Calculated properties

1. alpha-AgAlO₂, (112̄0) surface plane, 5.8-Å-thick slab: DFT (PBEsol) EA 4.1 eV
2. In₂Ga₂AlP₅ (R3m, rhombohedral), (112̄0) surface plane, 6.0-Å-thick slab: DFT (PBE) EA 4.8 eV
3. monoclinic GaAlO₃ (C2/m, monoclinic), (100) surface plane, 17.5-Å-thick slab: HSE06@PBE EA 3.2 eV
4. cubic K₂SiF₆, (110) surface plane, 11.4-Å-thick slab: DFT (PBE) EA 1.4 eV
5. BN (P6̄m2, hexagonal), isolated sheet, 4L: DFT-LDA (remark: doubtful) EA 1.9 eV [observed: BN (cubic, F-43m): electron affinity = -0.3 eV]
6. InGa₂Se₃ (Cm, monoclinic), isolated sheet, thickness 1 layer: HSE06@PBE (remark: doubtful) EA 3.7 eV
7. AlBN2 (Pmc21), (010) surface, 15.0 Å film: PW91 EA 3.2 eV
8. Na₃SbS₄ (I4̄3m, cubic), (001) surface plane, 10.7-Å-thick slab: HSE06@PBE EA 3.8 eV